Calculated properties

Calculations on LaZrCo₂Ga₂ [P3̄m1, #164] with PBEsol yield a formation energy of -0.50 eV per atom.
Calculations on BaAg₂Te₂ [P3̄m1, #164] with PBEsol yield a formation energy of -0.74 eV per atom.
With BEEF-vdW, we obtain for Sc₄CuAgGa₆ [Fmm2, #42] a formation energy of -0.49 eV per atom.
Calculations on Nb₃ReS₈ [R3m, #160] with rVV10 yield a formation energy of -1.09 eV per atom.
With r2SCAN+SOC, we obtain for TaIr [Pnma, #62] (remark: doubtful: it relaxed to a cell whose proportions differ from the given one's by over 8%) a formation energy of -0.65 eV per atom.
Calculations on In₂AlGaSe₆ [P1, #1] with r2SCAN yield a formation energy of -0.77 eV per atom.
With HSE06, we obtain for Ag₂BiGaTe₄ [I4̄, #82] a formation energy of -0.24 eV per atom.
Calculations on Ba₂ZnAl [P4/mmm, #123] with PET-OMat-S (machine-learned potential) yield a formation energy of -0.10 eV per atom.
Calculations on Zn₃Hg₃SeTe₅ [Pmm2, #25] with PBEsol yield a formation energy of -0.28 eV per atom.
With PBEsol, we obtain for MgCN₂ [R3̄m, #166] a formation energy of -0.68 eV per atom. Experimentally, MgCN2 (R-3m) has a formation enthalpy of -60.3 kcal/mol (298 K).
Calculations on GeBi₂SeTe₃ [R3m, #160] with rVV10 yield a formation energy of -0.21 eV per atom.
With SevenNet-l3i5+D3(BJ) (machine-learned potential), we obtain for KSbO₂ [C2/c, #15] (remark: doubtful: it relaxed to a cell whose proportions differ from the given one's by over 8%) a formation energy of -1.62 eV per atom.
With r2SCAN+D3(BJ)-ATM, we obtain for RuAs₄ [P1̄, #2] a formation energy of -0.26 eV per atom.
With HSE06, we obtain for BaAu₂P₂ [I4/mmm, #139] (remark: doubtful: it includes the strain energy of another functional's geometry) a formation energy of -0.47 eV per atom.
Calculations on MoPt₃Al₂ [P4/mmm, #123] with SevenNet-l3i5 (machine-learned potential) yield a formation energy of -0.74 eV per atom.
Calculations on Hf₃C₂N [I4/mmm, #139] with optB86b-vdW yield a formation energy of -1.43 eV per atom.